{"compound": "Si-terminated C54-TiSi2(111) slab with one P-for-Si substitution in its top atomic layer", "system": "crystal axes a, b, c in order of increasing length", "method": "RPBE on rescaled rev-vdW-DF2 geometries", "remark": "the same calculation in rev-vdW-DF2 missed its lab check on pure metals; the clean surface is partly reconstructed", "substitution energy (P taken from gaseous PH3 minus 3/2 H2, Si returned to solid Si) [eV]": -0.48, "segregation energy (from the like site 4.4 Å deep, negative if this site is favored) [eV]": -0.37}
{"compound": "Cl in place of one Si atom 4.5 Å below the Si-terminated hexagonal MoSi2(10-11) surface", "method": "rev-vdW-DF2", "remark": "this method missed its lab check on pure metals", "substitution energy (Cl taken from gaseous HCl minus ½ H2, Si returned to solid Si) [eV]": 4.02}
{"compound": "one niobium atom incorporated on the silicon sublattice in the outermost plane of the silicon-terminated (111) face of CoSi2", "system": "Nb displaced from the lattice site after relaxation", "method": "rev-vdW-DF2", "remark": "this method missed its lab check on pure metals; the thin clean slab is slightly more stable with its upper planes slid", "substitution energy (Nb taken from solid Nb, Si returned to solid Si) [eV]": 0.87, "segregation energy (from the like site 6.1 Å deep, negative if this site is favored) [eV]": 0.43}
{"compound": "one boron atom incorporated in delta-phase Ni2Si at the nickel lattice site 3.8 Å below the (100) surface terminated by nickel", "system": "c > a > b cell setting, B does not stay on the site when relaxed", "method": "RPBE on rescaled rev-vdW-DF2 geometries", "remark": "the same calculation in rev-vdW-DF2 missed its lab check on pure metals; the clean slab may be magnetic", "substitution energy (B taken from gaseous BH3 minus 3/2 H2, Ni returned to ferromagnetic solid Ni) [eV]": 0.53}
{"compound": "Mo substituting for one Cu atom at a depth of 3.5 Å in Al-terminated θ-CuAl2(001)", "method": "rev-vdW-DF2", "remark": "this method missed its lab check on pure metals", "substitution energy (Mo taken from solid Mo, Cu returned to solid Cu) [eV]": 1.43}
{"compound": "Ga_Ta substitutional defect in amorphous Ta2N", "system": "unweighted average over sites", "method": "r²SCAN", "remark": "not checked against measurements; a learned potential made the glass", "substitution energy (against bulk Ga and bulk Ta) [eV]": 1.52}
{"compound": "one C atom filling a monovacancy 5.2 Å beneath the Mo(111) surface", "system": "C displaced from the lattice site after relaxation", "method": "BEEF-vdW on rescaled rev-vdW-DF2 geometries", "remark": "the same calculation in rev-vdW-DF2 missed its lab check on pure metals", "substitution energy (C taken from gaseous CH4 minus 2 H2, Mo returned to solid Mo) [eV]": 4.01}
{"compound": "Ag substituting for one Si atom at a depth of 2.7 Å in Si-terminated IrSi(011)", "system": "cell edges b₀ < a₀ < c₀", "method": "r2SCAN+rVV10 on rescaled rev-vdW-DF2 geometries", "remark": "the same calculation in rev-vdW-DF2 missed its lab check on pure metals", "substitution energy (Ag taken from solid Ag, Si returned to solid Si) [eV]": 3.86}